{"compound": "ordered Hf₀.₅Zr₀.₅O₂", "space_group": "#7", "system": "F–N complex (F(O)–N(O)), polar orthorhombic phase, Hf and Zr in alternate (001) planes, charge +2, on the O site with 2 Hf at 2.04 to 2.13 Å and 1 Zr at 2.17 Å and the O site with 2 Zr at 2.04 to 2.16 Å and 1 Hf at 2.13 Å, atom: F with 2 Hf at 2.15 to 2.23 Å, 1 Zr at 2.38 Å and 4 O at 2.51 to 2.71 Å, part of the defect", "method": "r2SCAN ΔSCF", "remark": "such values missed their lab check, which had only other elements", "F 1s core-level binding energy shift relative to substitutional F on the O site in charge state +1 [eV]": -0.02, "initial-state F 1s binding-energy shift with respect to the F_O defect with charge +1 [eV]": -0.02, "core-hole screening contribution to the F 1s binding-energy shift with respect to substitutional F_O with charge +1 [eV]": 0.00}
{"compound": "the gas-phase reaction TeMe2 → TeMe + Me", "method": "r2SCAN-D4//PBE0-D3(BJ)", "remark": "spin-orbit coupling is treated only roughly", "DH_298 (bond dissociation enthalpy) [kJ mol⁻¹]": 200.7}
{"compound": "the reaction Ru(PF3)5* → Ru(PF3)4* + PF3* on Ru(0001) precovered with 3.8 N per nm²", "system": "1.59 nm² cell", "method": "harmonic transition-state theory on r2SCAN+rVV10//rev-vdW-DF2", "remark": "the same calculation in rev-vdW-DF2 missed its lab check on clean surfaces' barriers; the barrier may be too high, as the path starts above the reactants' lowest state; further bonds break past the saddle", "200 °C forward rate constant, log10(k/s⁻¹)": 2.9, "300 °C forward rate constant, log10(k/s⁻¹)": 4.6, "400 °C forward rate constant, log10(k/s⁻¹)": 5.8, "log10(s_r) at 300 °C, with s_r the reactive sticking coefficient without blocking by the layer": -5.9}
{"compound": "gas-phase DEA pathway of MnCl(CO) with MnCl⁻ as the ionic fragment and CO as the neutral fragment", "method": "r2SCAN-D4//ωB97X-D3(BJ)", "remark": "not checked against measurements", "E_th (thermochemical, 0 K) [eV]": -0.15}
{"compound": "the reaction W((CH3)3CN)2(N(CH3)2)2(g) + 4 SiH3Cl(g) → WSi2(s) + 2 CH3C(CH2)CH3(g) + 2 CH3NCH2(g) + 2 SiCl2(g) + 5 H2(g) + 2 NH3(g)", "method": "ωB97M-V with measured sublimation enthalpies and rev-vdW-DF2's formation energy of the solid", "remark": "this method missed its lab check", "ΔH_r at 298 K [eV]": 3.15}
{"compound": "aqueous conversion of [Mn(O2)(H2O)4]⁺ (distorted octahedral, quintet, ligand bound by 2 O) to [Mn(O2)(H2O)5]⁺ (pentagonal bipyramidal, quintet, ligand bound by 2 O)", "system": "balanced by liquid water; ligand, in any protonation state: peroxide", "method": "r2SCAN-D4/SMD//B3LYP-D4 with no outer waters", "remark": "not checked against measurements; spin-contaminated", "Gibbs energy change under standard-state conditions at 25 °C [kJ mol⁻¹]": 20.8}
{"compound": "ZnInGaO₄ (indium gallium zinc oxide)", "space_group": "#160", "system": "Mg atom occupying an In lattice site (Mg(In)), modeled as ordered, q = -1 defects at 1E20/cm³, no phonon scattering by electrons or holes", "method": "r2SCAN + T-matrix and Boltzmann transport", "remark": "this method missed its lab check on dopants that give free carriers; the real, disordered material conducts heat much less well", "avg. phonon-defect scattering rate (ΔM only, f = 0.5 THz) [ns⁻¹]": 0.0093, "avg. phonon-defect scattering rate (ΔM only, f = 1 THz) [ns⁻¹]": 0.13, "avg. phonon-defect scattering rate (ΔM only, f = 1.5 THz) [ns⁻¹]": 0.67, "avg. phonon-defect scattering rate (ΔM only, f = 2 THz) [ns⁻¹]": 1.5, "avg. phonon-defect scattering rate (ΔM only, f = 3 THz) [ns⁻¹]": 12, "avg. phonon-defect scattering rate (ΔM only, f = 4 THz) [ns⁻¹]": 26}
{"compound": "hydroxylated monoclinic ZrO₂ (1̄11) surface with a bridging OH density of 4.5 nm⁻²", "system": "reaction O-H* + Si(nPr)(OMe)3 → O-Si(nPr)(OMe)2* + MeOH (Si(nPr)(OMe)3 = trimethoxy(propyl)silane), 10 Pa gas pressure, 1.33 nm² cell", "method": "transition-state theory on r2SCAN+rVV10", "remark": "this method missed its lab check on sticking probabilities; includes a rearrangement of the surface", "E_a(from adsorbed state, 250 °C) in the Arrhenius rate law [eV]": 0.55, "log10 of the pre-exponential factor for the reaction from the adsorbed state in s⁻¹ at 250 °C": 13.2, "log10(k/s⁻¹) from the adsorbed state at 250 °C": 7.9}
{"compound": "Hf₀.₅Zr₀.₅O₂ (polar orthorhombic, No. 29) doped with In and Ta on 6.25% and 6.25% of the cation sites respectively", "system": "stress-free, one SQS (Hf₁₄Zr₁₄In₂Ta₂O₆₄), homogeneous switching, polar layers become spacers and spacers become polar", "method": "r2SCAN+rVV10", "remark": "another path to the same state is lower", "volume per cation at the transition state [Å³]": 35.53, "computed band gap (at the transition state) [eV]": 4.6}
{"compound": "gas-phase dissociation In(MeCp)Me⁺ → InMe + MeCp⁺", "method": "ωB97M-V//ωB97X-D3(BJ)", "remark": "not checked against measurements; a ground state's spin is unsure", "energy of dissociation at 0 K [eV]": 3.40}
{"compound": "regular Si-Si bond near the interface of SiO2 on Si(001) under 1.5% biaxial compression", "system": "d = 1.5 Å into Si from interface 1, site coordinated by 1 O and 3 Si atoms", "method": "hybrid DFT (HSE06)", "remark": "one site in one model", "net spin polarization N↑ − N↓ in charge state +2 [Bohr magnetons]": 0.00, "shortest Si-Si distance across the vacancy in charge state +2 [Å]": 3.05}
{"compound": "β-Si₃N₄(0001) functionalized with NH₂ at 6.0/nm² and NH at 6.0/nm²", "system": "band of the symmetric N-H stretch of hydrogen-bonded NH2 bonded to Si (one mode per cell) at the reacting site after the step N-H* + MoCl5 → N-MoCl4* + HCl, in-plane cell area of 1.5 nm²", "method": "rev-vdW-DF2", "remark": "not checked against measurements; the product may have lower forms", "IR intensity per cell with the field normal to the surface [km/mol]": 14}
{"compound": "Ce(Zr) substitutional point defect at the 180° domain wall with (010) wall plane in FE orthorhombic Pca2_1 ZrO₂", "system": "wall without tetragonal-mode reversal or polar-layer shift, one q = 0 defect per 54 Å² of wall, located at (0, 0, 0) in the non-polar parent cell", "method": "PBEsol on r2SCAN+rVV10 geometries", "remark": "not checked against measurements", "defect-to-DW binding energy (positive means attraction) [eV]": 0.281, "absolute domain-to-domain energy difference of the defect [eV]": 0.001}
{"compound": "reaction Mo(Cp)* → Mo* + (Cp)* on Mo(110) precovered with 10.7 O per nm²", "system": "in-plane cell area 1.12 nm²", "method": "RPBE//rev-vdW-DF2", "remark": "the layer rearranges into a higher form than its reference, and a lower one may exist; the layer has a lower arrangement that the search missed; the saddle has no imaginary mode on a rigid slab; DFT didn't follow the whole path", "transition-state energy relative to the separately adsorbed products [eV]": 1.80}
{"compound": "breakup of the gaseous Al(O₂CH)⁺ ion into a singly charged aluminum cation and neutral O₂CH", "method": "ωB97M-V//ωB97X-D3(BJ)", "remark": "not checked against measurements", "energy of dissociation at 0 K [eV]": 2.81}
{"compound": "TiSi₂ (titanium disilicide)", "space_group": "#70", "system": "Si interstitial (Siᵢ), two Si atoms sharing one Si site, lowest in energy of those found, axes labeled by increasing length (a shortest, c longest)", "method": "r2SCAN + dilute-defect thermodynamics with r2SCAN vibrations", "remark": "not checked against measurements", "lg c_d at thermal equilibrium, 400 °C, stoichiometric material, c_d per lattice site": -16.1, "log10 c_eq (per lattice site) at 400 °C, Si-rich by 0.2 at.%": -10.1, "log10 c_eq (per lattice site) at 400 °C, Ti-rich by 0.2 at.%": -20.7}